| Formula | Case | Theory | Mean length of its Hf-O bonds to the surface (before the kick) [Å] | Length of its F-Hf bond to the surface (before the kick) [Å] | Hf-F bond length within the group (before the kick) [Å] | Total Bader charge of the group (before the kick) [e] | Bader charge of the kicked Hf (before the kick) [e] | Mean Bader charge of the Hf bonded to it (before the kick) [e] |
|---|---|---|---|---|---|---|---|---|
| monoclinic HfO2(-111) with a hydroxylated surface of 2.3 μ1-OH and 2.3 bridging OH per nm², in which 3.1 OH per nm² were replaced by F | recoil ejection of HfF from the surface, collective kick of the HfF unit (shared ligands in) along the surface normal, outward, 6 Hf–O and 1 F–Hf bonds to the surface, Hf at −2.66 Å relative to the highest atom, 1.31 nm² cell, 0 K | r2SCAN | 2.15 | 2.18 | 2.04 | 1.91 | 2.65 | 2.70 |